Simulation summary

cubic InAl3P4 (P-43m, no. 215), Na_Al, an ordered alloy
functional: r2SCAN
distance from the Na atom to its nearest neighbour, P (charge +1): 2.72 Å
displacement of the Na atom from the lattice site (charge +1): 0.23 Å
distance from the Na atom to its nearest neighbour, P (charge -1): 2.62 Å
displacement of the Na atom from the lattice site (charge -1): 0.17 Å
distance from the Na atom to its nearest neighbour, P (charge -2): 2.61 Å
displacement of the Na atom from the lattice site (charge -2): 0.03 Å